DFT results

## orthorhombic Cu4CaSrO6 in Pmm2
DFT-PBEsol results
average nearest-neighbor distance around Ca (CN = 8): 2.574 angstrom

## orthorhombic Al4CaBaSe4Te4 in C222
DFT-HSE06 results
average nearest-neighbor distance around Ca (CN = 8): 3.357 angstrom